First-principles data

## F-terminated amorphous HfO2 (6.7 F nm⁻²), HfCl4 adsorbed on a full inhibitor layer of aniline (bound by aniline → aniline*; 3.3 per nm²), 1.19 nm² surface unit cell
HSE06-D3(BJ)//r²SCAN+rVV10 results
remark: not checked against measurements; one patch of a glass that a learned potential made; the slab has a lower form
energy change on adsorption of the intact molecule (negative if bound): -0.68 eV